{"formula": "m-HfO2", "case": "Vac(O), charge +1, spin 1/2, on the O site with 3 Hf at a mean 2.08 Å, about C1 symmetry, nucleus: Hf with 7 O at 2.04 to 2.25 Å, 3.39 Å from the atom with the most spin", "xc": "DD-PBE0 on HSE06 geometries", "remark": "hardly checked against measurements for such a metal; the orbital term is left out, and may be large; the isotropic part lacks core polarization", "A_iso(¹⁷⁷Hf) [MHz]": 14.7, "b(¹⁷⁷Hf) in A∥ = a + 2b [MHz]": 0.41}